Calculated properties

compound & space group & system & method & remark & result \\
\hline
CaCNi3 & Pm-3m & - & r²SCAN+rVV10 & doubtful: it includes the strain energy of another functional's geometry & E_f -0.02 eV/atom \\
ScInN2 & R-3m, rhombohedral & +2% biaxial strain in the (0001) plane, other dimensions held & DFT (PBE) & doubtful & low-frequency dielectric constant 67.9 \\